Computed values

Compound & Case & Method & Remark & +2/+1 CTL referenced to the VBM of amorphous La$_{2}$O$_{3}$ [eV] & Conduction band minimum of amorphous La$_{2}$O$_{3}$ minus the (+2/+1) charge transition level [eV] & +2/+1 CTL referenced to the VBM of amorphous SiO$_{2}$ [eV] & Conduction band minimum of amorphous SiO$_{2}$ minus the (+2/+1) charge transition level [eV] \\
\hline
interstitial H near the interface of amorphous La2O3 on amorphous SiO2 & 4.0 Å into the amorphous La2O3 from interface 1, bonded to 1 O at charge +2, bonded to 2 La at charge -1 & HSE06 & one site in one model; the glass itself may hold the carrier; not converged with the cell's size; its depth differs with its charge; this method missed its lab check & 0.75 & 3.97 & 2.88 & 4.60 \\